Task: estimate the r2SCAN+rVV10 result for a shorted capacitor of tetragonal (P4mm) PbZr0.5Ti0.5O3 (001) between V(001) electrodes (16 cation planes thick, ending in (Zr,Ti)O2 below and PbO above, ordered alloy, bcc V strained to fit the film, single domain, polarized away from the top interface, planes counted from the interface that the polarization points away from) (remark: not checked against measurements; the electrode is strained by up to 5.3%; an interface reacted).
Answer: out-of-plane polar cation–anion displacement in cation layer 7 0.40 Å, out-of-plane polar cation–anion displacement in cation layer 8 0.30 Å, out-of-plane polar cation–anion displacement in cation layer 9 0.40 Å, out-of-plane polar cation–anion displacement in cation layer 10 0.30 Å, out-of-plane polar cation–anion displacement in cation layer 11 0.40 Å and out-of-plane polar cation–anion displacement in cation layer 12 0.30 Å

Task: estimate the r2SCAN+rVV10 result for a zero-bias junction of w-Al₀.₇₅Y₀.₂₅N(0001) with C-terminated TaC(111) on both sides (8-cation-layer monodomain film, minority cations ordered in zigzag chains, sharp interfaces, NaCl-type TaC electrodes strained to the film lattice, layer index increasing in the direction of the polarization) (remark: not checked against measurements; the electrode is strained by up to 6.2%).
Answer: out-of-plane polar cation–anion displacement in cation layer 7 0.58 Å and out-of-plane polar cation–anion displacement in cation layer 8 0.61 Å

Task: estimate the r2SCAN+rVV10 result for tetragonal (P4mm) PbTiO₃(001) sandwiched between RuO₂-terminated SrRuO₃(001) electrodes under short-circuit conditions (film of 17 cation layers ending in PbO, SrRuO₃ (cubic perovskite) electrodes matched to the film's in-plane lattice, ideal abrupt monodomain model, Ca substituted for every terminal cation at the top interface, polarized away from the bottom interface, layers indexed from the bottom interface) (remark: not checked against measurements).
Answer: out-of-plane polar cation–anion displacement in cation layer 7 0.28 Å, out-of-plane polar cation–anion displacement in cation layer 8 0.23 Å, out-of-plane polar cation–anion displacement in cation layer 9 0.28 Å, out-of-plane polar cation–anion displacement in cation layer 10 0.23 Å, out-of-plane polar cation–anion displacement in cation layer 11 0.28 Å and out-of-plane polar cation–anion displacement in cation layer 12 0.23 Å